Computed values

Compound; Space group; Case; Method; Remark; Result
Ba3LaTa2O9; P-3m1; Ta-site Sb, 1 of 6 replaced; HSE06; doubtful: the average over energy may be far from the value at the Fermi level itself, and can even change the other way; density of states within about 0.4 eV of the Fermi level 0.138 states/eV per atom
Zr2TiGe2; P4/mbm; neutral Zr monovacancy, calculated in a cell of 30 atoms; r2SCAN; -; density of states within about 0.4 eV of the Fermi level 0.797 states/eV per atom
MnTiVS4 (010) surface; Cm; film thickness 6.5 Å; r2SCAN; doubtful; ionization energy 4.92 eV
Sn3Se4S2; Cm; -; r2SCAN+D3(BJ); -; mean electron mass 0.53 m_e
TiNbSi2As2; P4mm; neutral Nb on the Ti site, vs. pure elements, 24 atoms/cell; PBEsol+SOC; -; defect formation energy 0.12 eV
Ca2GeS4; Fddd; (001) surface, 7.5 Å film; PBEsol; -; electron affinity 4.01 eV
La8Sn5Te; I-4; neutral La monovacancy (site 1 of 2), vs. pure elements, 28 atoms/cell; HSE06; doubtful: it includes the strain energy of another functional's geometry; defect formation energy 2.27 eV
Sn2Te3; R-3m; 2D form, 1 ML; MS1; doubtful: it includes the strain energy of another functional's geometry; energy of formation -0.17 eV/atom
Ba2SrSn2Sb4 (010) surface; C2/m; film thickness 8.0 Å; r2SCAN; -; computed band gap 0.00 eV
Zn5SeTe4; I-4m2; -; Stillinger-Weber (force field); -; "shear modulus (Hill average) 23.70 GPa; Young's modulus (Hill average) 62.75 GPa; elastic constant C11 92.90 GPa; elastic constant C12 39.12 GPa; elastic constant C13 46.70 GPa; elastic constant C33 83.15 GPa"
ullmannite-type IrBiTe (001) surface; -; film thickness 6.5 Å; r2SCAN; -; "mean distance to the nearest neighbour 2.620 Å; distance between the film's outermost nuclei 4.912 Å; shortest distance between two atoms 2.570 Å"
Mn4Rh4CoIr3Si4; P-43m; -; HSE06; -; "density of states within about 0.4 eV of the Fermi level 0.160 states/eV per atom; spin polarisation near the Fermi level 84.97 %; largest spin moment on one atom 4.022 μB"
PtPd2Cu; Cmcm; -; PET-OMAD-S (machine-learned potential); -; energy of formation -0.06 eV/atom
YGaAl6N8; P-42m; neutral Al monovacancy (site 1 of 3), vs. pure elements, 32 atoms/cell; HSE06; doubtful: it includes the strain energy of another functional's geometry; defect formation energy 7.79 eV
IrAu8; I4/mmm; Cu substituting for Au (next to 11 Au and 1 Ir), 6.25% Cu; r2SCAN; -; density of states within about 0.4 eV of the Fermi level 0.514 states/eV per atom
CdHfF6; Fm-3m; (001) surface, 8.4 Å film; PBEsol; -; surface energy 0.27 J/m2
Pd13Si2; P-1; Si-site Bi, 1 of 4 replaced; r2SCAN; -; density of states within about 0.4 eV of the Fermi level 0.819 states/eV per atom
InSnBi; P3m1; -; r2SCAN; -; "density of states within about 0.2 eV of the Fermi level 0.517 states/eV per atom; mean Fermi velocity 11.20 10⁵ m/s"
ScIrO4 (001) surface; P21/c; film thickness 7.0 Å; HSE06; -; computed band gap 0.55 eV
Ti8Co3Ni; C2/m; -; HSE06; doubtful; volume 14.7 Å³/atom
silver orthosilicate (001) surface; P42/n; film thickness 4.6 Å; vdW-DF3-opt2; -; electron affinity 5.61 eV
VHfTaC3; I4mm; (100) surface, 6.3 Å film; r2SCAN; -; density of states within about 0.2 eV of the Fermi level 0.535 states/eV per atom
Mn5Si3-type Zr5Si3; -; Si-site Cd, 1 of 12 replaced; PBEsol; -; density of states within about 0.4 eV of the Fermi level 0.566 states/eV per atom
Cu2HgSiS3Te; Cm; Hg-site Sb, 1 of 4 replaced; r2SCAN; -; "computed widest gap near the Fermi level 0.234 eV; computed gap between filled and empty levels 0.000 eV"